Within HISS, substitutional N on the Ge site with added H near the GeO2/Ge(001) interface (4.0 Å on the germanium side of interface no. 1) (remark: one site in one model; the same calculation in HSE06 missed its lab check) is found to have a transition level above valence band of Ge (0/-2) of 0.77 eV.